Crystal; System; Functional; Remark; Result
gas-phase dissociative electron attachment e⁻ + BH(NEt2) → BH + NEt2⁻; -; CCSD(T)//ωB97X-D3(BJ); not checked against measurements; thermochemical reaction threshold ΔE(0 K) 3.77 eV
amorphous indium gallium oxide (In:Ga = 1:5 in atomic ratio) with interstitial hydrogen; structure 6, 180 atoms per cell; DD-PBE0; "a learned potential made the glass; not checked against measurements"; "conduction band minimum minus the (+1/-1) transition level from the lowest formation energy over sites in each charge state (only the hydride included for -1) -0.17 eV; E_CBM − ε(+1/-1), each charge state in its own ground-state site 0.06 eV"